Calculated properties

We ran r²SCAN+rVV10 on a scandium monosulfide (100) (Fm3̄m)/niobium-germanium(100) (Pm3̄n) junction and found that its work of separation W_sep is 2.12 J/m², its shortest film–substrate distance is 2.44 angstrom and its work function of ScS minus that of Nb₃Ge is -0.869 eV.

We ran r²SCAN+rVV10 on Fm-3m LaSb(100) on Cmcm ZrSi2(010) and found that its work of separation W_sep is 1.46 J/m², its shortest film–substrate distance is 2.92 angstrom and its work function of LaSb minus that of ZrSi₂ is -0.385 eV.

We ran r²SCAN with HSE06 band edges on the silicon(001)/thallium interface and found that its Ec − EF at the interface is 0.662 eV and its EF − Ev at the interface is 0.457 eV.

When barium titanate (100) (P4mm) with a Ba₂PdF₆(100) (Cmce) overlayer is calculated with r²SCAN+rVV10 with HSE06 band edges, the valence band offset ΔEv (positive if lower in BaTiO₃) is 0.267 eV and the conduction band offset ΔEc (positive if lower in BaTiO₃) is 1.01 eV.